crystal & system & functional & remark & result \\
\hline
gas-phase oxidative addition Mo(EtCp)2 + CH3CH2I → Mo(C2H5)(EtCp)2I & - & transition-state theory with Eckart tunneling on ωB97M-V//ωB97X-D3(BJ) & this method missed its lab check on rates; needs a change of spin, so may be far slower; may be far slower at low pressure; a path in another spin may be far faster; backside and radical paths weren't searched & decadic logarithm of the fraction of reactive collisions for the singlet pathway in the infinite-pressure limit at 100 °C -17.1; decadic logarithm of the fraction of reactive collisions for the singlet pathway in the infinite-pressure limit at 200 °C -15.1; decadic logarithm of the fraction of reactive collisions for the singlet pathway in the infinite-pressure limit at 300 °C -13.8; decadic logarithm of the fraction of reactive collisions for the singlet pathway in the infinite-pressure limit at 400 °C -12.8 \\
gas-phase oxidative addition Cu(hfac) + CH3OH → CuH(CH3O)(hfac) & hfac: hexafluoroacetylacetonate & transition-state theory with Eckart tunneling on ωB97M-V//ωB97X-D3(BJ) & this method missed its lab check on rates; in ωB97M-V at 300 °C it's limited by the product's own Gibbs energy, so only an upper bound; a species has a lower, rearranged form; may be far slower at low pressure & log10 of the per-collision reaction probability at 100 °C in the high-pressure limit -23.7; log10 of the per-collision reaction probability at 200 °C in the high-pressure limit -19.9; log10 of the per-collision reaction probability at 300 °C in the high-pressure limit -17.4; log10 of the per-collision reaction probability at 400 °C in the high-pressure limit -15.6 \\
protolysis reaction Zn(C$_{2}$H$_{5}$)$_{2}$(g) + (CH$_{3}$)$_{3}$CNH$_{2}$(g) → Zn((CH$_{3}$)$_{3}$CNH)(C$_{2}$H$_{5}$)(g) + C$_{2}$H$_{6}$(g) & - & transition-state theory with Eckart tunneling on ωB97M-V//ωB97X-D3(BJ) & this method missed its lab check on rates & log10 of the per-collision reaction probability at 100 °C in the high-pressure limit -17.9; log10 of the per-collision reaction probability at 200 °C in the high-pressure limit -15.6; log10 of the per-collision reaction probability at 300 °C in the high-pressure limit -14.0; log10 of the per-collision reaction probability at 400 °C in the high-pressure limit -12.8 \\
protolysis reaction HfCl$_{4}$(g) + CH$_{3}$CH(CH$_{3}$)OH(g) → Hf(CH$_{3}$CH(CH$_{3}$)O)Cl$_{3}$(g) + HCl(g) & - & transition-state theory with Eckart tunneling on ωB97M-V//ωB97X-D3(BJ) & this method missed its lab check on rates & log10 of the per-collision reaction probability at 100 °C in the high-pressure limit -4.2; log10 of the per-collision reaction probability at 200 °C in the high-pressure limit -4.5; log10 of the per-collision reaction probability at 300 °C in the high-pressure limit -4.6; log10 of the per-collision reaction probability at 400 °C in the high-pressure limit -4.7 \\
the gas-phase abstraction Mo((CH3)3CN)2Cl2 + CH3 → Mo(CH3C(CH2)(CH3)N)((CH3)3CN)Cl2 + CH4 & - & transition-state theory with Eckart tunneling on ωB97M-V//ωB97X-D3(BJ) & not checked against measurements & log10 of the per-collision reaction probability at 100 °C in the high-pressure limit -10.2; log10 of the per-collision reaction probability at 200 °C in the high-pressure limit -9.1; log10 of the per-collision reaction probability at 300 °C in the high-pressure limit -8.3; log10 of the per-collision reaction probability at 400 °C in the high-pressure limit -7.7 \\
gas-phase insertion reaction of SiHCl with AlF$_{3}$ giving Al(SiHClF)F$_{2}$ & - & transition-state theory with Eckart tunneling on ωB97M-V//ωB97X-D3(BJ) & this method missed its lab check on rates; in ωB97M-V at 300 °C it's limited by collisions, so only an upper bound; overstated, as the saddle lies below the reactants; may be far slower at low pressure & log10 of the per-collision reaction probability at 100 °C in the high-pressure limit 0.0; log10 of the per-collision reaction probability at 200 °C in the high-pressure limit 0.0; log10 of the per-collision reaction probability at 300 °C in the high-pressure limit 0.0; log10 of the per-collision reaction probability at 400 °C in the high-pressure limit -0.1 \\
gas-phase ligand exchange between WO$_{2}$Cl$_{2}$ and BBr$_{3}$ to form WO$_{2}$BrCl and BBr$_{2}$Cl & - & transition-state theory with Eckart tunneling on ωB97M-V//ωB97X-D3(BJ) & not checked against measurements & log10 of the per-collision reaction probability at 100 °C in the high-pressure limit -10.2; log10 of the per-collision reaction probability at 200 °C in the high-pressure limit -9.3; log10 of the per-collision reaction probability at 300 °C in the high-pressure limit -8.7; log10 of the per-collision reaction probability at 400 °C in the high-pressure limit -8.3 \\
the gas-phase protolysis MoOCl3 + CH3CH(CH3)OH → MoO(CH3CH(CH3)O)Cl2 + HCl & - & transition-state theory with Eckart tunneling on ωB97M-V//ωB97X-D3(BJ) & this method missed its lab check on rates; overstated, as the saddle lies below the reactants & log10 of the per-collision reaction probability at 100 °C in the high-pressure limit -3.5; log10 of the per-collision reaction probability at 200 °C in the high-pressure limit -4.2; log10 of the per-collision reaction probability at 300 °C in the high-pressure limit -4.6; log10 of the per-collision reaction probability at 400 °C in the high-pressure limit -4.9 \\